* Ru6CoIr in Pm-3: PBEsol net magnetic moment μ 0.10 Bohr magnetons per atom